Computed values

When N in an interstitial position (N$_\text{i}$) in Si (charge state +1) is calculated with PBEsol (remark: from a small supercell, whose images affect the defect strongly; rough, as an atom is too loosely held to be harmonic), the N–Si stretching force constant for the nearest Si atom is 21.2 eV/Å² and the k$_{stretch}$(N–Si) for the 2nd–3rd closest Si atoms to N is 12.9 eV/Å².